Formula & Symmetry & Functional & ΔE$_f$ [eV/atom] \\
\hline
CsCl-type AgLi & Pm$\bar{3}$m & DFT (PBE) & -0.21 \\
As$_3$Ga$_4$P & Pmm2 & r2SCAN meta-GGA & -0.47 \\